Calculated properties

According to DFT-r2SCAN, Cu at infinite dilution in Ti₄C₃N (Pm-3m) (remark: it replaces N) has a dissolution enthalpy under solute-saturated conditions of 2.60 eV, a ΔV of 10.7 Å³ per solute atom and a maximum binding energy between the solute and a neighbouring vacancy of -0.90 eV. According to DFT-r2SCAN, Al at infinite dilution in ThCr2Si2-type BaRu₂As₂ (remark: it replaces As) has a dissolution enthalpy under solute-saturated conditions of 1.46 eV and a ΔV of 2.7 Å³ per solute atom. According to DFT-r2SCAN, Cu at infinite dilution in V₃GeC (Cmcm) (remark: it replaces Ge) has a dissolution enthalpy under solute-saturated conditions of 0.45 eV and a ΔV of -1.6 Å³ per solute atom. According to DFT-r2SCAN, dilute Mg_{W} in orthorhombic tungsten hemicarbide has a dissolution enthalpy under solute-saturated conditions of 0.20 eV and a ΔV of 0.8 Å³ per solute atom. According to DFT-r2SCAN, Sn at infinite dilution in MoRu₃ (P-6m2) (remark: it replaces Ru) has a dissolution enthalpy under solute-saturated conditions of 0.39 eV and a ΔV of 5.9 Å³ per solute atom. According to DFT-r2SCAN, Nb at infinite dilution in LiYbSb (Pnma) (remark: it replaces Yb) has a dissolution enthalpy under solute-saturated conditions of 1.70 eV, a ΔV of -13.1 Å³ per solute atom and an impurity magnetic moment of 2.1 Bohr magnetons. According to DFT-r2SCAN, Cu at infinite dilution in CsCl-type TaW (remark: it replaces W) has a dissolution enthalpy under solute-saturated conditions of 0.65 eV and a ΔV of -2.6 Å³ per solute atom. At the DFT-r2SCAN level, S at infinite dilution in Ir₃Ge₇ (Im-3m) (remark: it replaces Ge) shows a dissolution enthalpy under solute-saturated conditions of 1.84 eV and a ΔV of 3.3 Å³ per solute atom. According to DFT-r2SCAN, Co at infinite dilution in delta1-molybdenum mononitride (remark: it replaces Mo) has a dissolution enthalpy under solute-saturated conditions of 0.49 eV, a ΔV of -1.6 Å³ per solute atom and an impurity magnetic moment of 1.8 Bohr magnetons. According to DFT-r2SCAN, Cu at infinite dilution in CsCl-type FeCo (remark: it replaces Fe) has a dissolution enthalpy under solute-saturated conditions of 0.40 eV and a ΔV of -1.5 Å³ per solute atom. According to DFT-r2SCAN, Bi at infinite dilution in ZrCuGe₂ (P4/nmm) (remark: it replaces Ge) has a dissolution enthalpy under solute-saturated conditions of 0.82 eV and a ΔV of 11.5 Å³ per solute atom. At the DFT-r2SCAN level, W at infinite dilution in NiPd₂Te₂ (Ibam) (remark: it replaces Pd) shows a dissolution enthalpy under solute-saturated conditions of 1.50 eV and a ΔV of 0.1 Å³ per solute atom.